DFT results

At the AM05 level, a film with its surfaces parallel to the (001) planes of FeCo (~8 Å slab cut parallel to {110} of the cubic parent structure, with Ru occupying the outermost Fe sites) shows a net moment of 0.91 μB/atom.
According to revPBE, MnVP (space group P4/nmm) (remark: doubtful) has a net moment of 0.35 μB/atom.
At the r2SCAN level, CrTaN2 (space group P-6) shows a net moment of 0.33 μB/atom.
At the r2SCAN level, Co2CaP2(100) (space group I4/mmm) (5.7 Å thick film) shows a net moment of 0.00 μB/atom.
According to PBE, FeNi(11-20) (space group R-3m) (6.3 Å thick film) has a net moment of 1.72 μB/atom.
According to PBE, a film with its surfaces parallel to the (110) planes of ZnNi (around 12 angstroms thick, outermost zinc swapped out for manganese) has a net moment of 0.76 μB/atom.
According to HSEsol, ordered TiCl1.5IBr0.5 (space group Pm) has a net moment of 0.00 μB/atom.
At the r2SCAN level, the (110) surface of MnFePdSi (space group F-43m) (8.2 Å film) shows a net moment of 1.37 μB/atom.
According to PBE, C1b CoMnSb(110) (8.2 Å thick film) has a net moment of 1.02 μB/atom.
At the PBE level, CuSO4 (space group Cmcm) shows a net moment of 0.17 μB/atom.
According to PBE, Cr3S4(001) (space group C2/m) (5.2 Å thick film) (remark: not the ground state) has a net moment of 0.17 μB/atom.
According to PBE, Ni3Pd2(001) (space group C2/m) (5.5 Å thick film) has a net moment of 0.60 μB/atom.
At the LAK level, Sn2Mn3Ta3 (space group P-6m2) shows a net moment of 1.16 μB/atom.
According to PBEsol, CoFeCr2O6 (space group R3) has a net moment of 1.05 μB/atom.
According to PBEsol, Ni6PtFe (space group Fm-3m) has a net moment of 0.86 μB/atom.
According to RPBE, a film with its surfaces parallel to the (001) planes of Co (around 12 angstroms thick, outermost cobalt swapped out for copper) has a net moment of 1.16 μB/atom.
At the PBEsol level, SnNiTl2Te4 (space group I-42m) shows a net moment of 0.07 μB/atom.
According to rVV10, a sheet of GeCr2SiSe6 (space group R3) (1 layer) has a net moment of 0.60 μB/atom.
According to r2SCAN, Hf3CrN4 (space group P4/mmm) has a net moment of 0.37 μB/atom.
At the r2SCAN level, ZnPd4Mn(010) (space group P2_1/m) (4.1 Å thick film) (remark: not the ground state) shows a net moment of 0.83 μB/atom.
At the r2SCAN level, a sheet of NiPS3 (remark: not the ground state) shows a net moment of 0.40 μB/atom.
At the WC level, the (111) surface of Ni (space group Fm-3m) (6.0 Å film) shows a net moment of 0.72 μB/atom.
At the LDA level, a film with its surfaces parallel to the (110) planes of AlFe (around 8 angstroms thick, outermost aluminum swapped out for titanium) shows a net moment of 0.30 μB/atom.
According to PBEsol, RhCoFe2 (space group Fm-3m) has a net moment of 2.13 μB/atom.